DFT results

With MACE-MPA-0 (machine-learned potential), we obtain for Au substituting for Ag in TiMo5IrAg (space group Pmm2) (1 in 4) a substitution energy of -1.0 eV.
Calculations on Zn2SnGeN4 (space group I-4) with HSE06 yield a computed widest gap near the Fermi level of 2.038 eV and a computed gap between filled and empty levels of 2.038 eV.
With HSE06, we obtain for a neutral vacancy on the In sublattice (VIn) in HfMnInS3 (space group Cmcm) (36-site supercell) (remark: not the ground state) a density of states within about 0.4 eV of the Fermi level of 0.180 states/eV per atom, a spin polarisation near the Fermi level of -93.11 %, a net spin moment of the cell of 25 μB and a largest spin moment on one atom of 4.131 μB.
Calculations on the MgBeSe2(010) surface (space group Cm) (film 5.8 angstroms in thickness) with HSE06 yield an ionization potential of 6.5 eV.
Calculations on the (10-11) surface of MgCu2Se2 (space group R-3m) (10.0 Å film) with rev-vdW-DF2 yield an electron affinity of 4.7 eV.
With BEEF-vdW, we obtain for the (11-20) surface of MgPt2Zn2Ga2 (space group R-3m) (4.3 Å film) (remark: doubtful: it includes the strain energy of another functional's geometry) a surface energy of 0.9 J/m².
With N12, we obtain for the MgCd2Se3(010) surface (space group Imm2) (film 19.2 angstroms in thickness) a computed smallest direct gap of 1.470 eV.
With HSE06, we obtain for the BaAgSeF(100) surface (space group P4/nmm) (film 6.5 angstroms in thickness) a mean distance to the nearest neighbour of 2.582 Å, a distance between the film's outermost nuclei of 4.597 Å and a shortest distance between two atoms of 2.496 Å.
With r2SCAN+rVV10, we obtain for Ga-site Se (SeGa) (site 1 of 2) in hexagonal Ga2S3 (1/12 substitution) a net spin moment of the cell of 1 μB and a largest spin moment on one atom of 0.233 μB.
With PBEsol, we obtain for a neutral vacancy on the Sn sublattice (VSn) (6-fold site) in SrSn2Te3 (space group Pmc21) (relative to the pure elements, supercell of 24 atoms) a defect formation energy of 0.9 eV.
Calculations on In2AlAsSb2 (space group P1) with HSE06 yield a median energy of the optical transitions of 3.805 eV.
Calculations on Fe-site Sb (SbFe) (next to 8 Fe) in D03-ordered Fe3Al (1/24 substitution) with PBEsol+DMFT yield a largest lasting moment of a d shell in the paramagnet of 2.270 μB and a largest instantaneous moment of a d shell of 2.575 μB.
With optB88-vdW, we obtain for a neutral Mo-on-Ir antisite defect (MoIr) (next to 12 Ir) in MoIr7 (space group Fm-3m) (Ir-rich case, periodic cell with 32 atoms) (remark: doubtful: it includes the strain energy of another functional's geometry) a defect formation energy of 0.0 eV.
With GAM, we obtain for Zn-site Cd (CdZn) in Ca2Ag5Zn2 (space group P4/mmm) (1/8 substitution) (remark: doubtful: it includes the strain energy of another functional's geometry) a substitution energy of 0.1 eV.
Calculations on Ag2Bi2O2SSe (space group P4mm) with r2SCANh yield a computed widest gap near the Fermi level of 1.333 eV and a computed gap between filled and empty levels of 1.333 eV.
With HSE06, we obtain for the Ti3GaO(110) surface (space group Cmcm) (film 8.9 angstroms in thickness) a work function of 3.5 eV.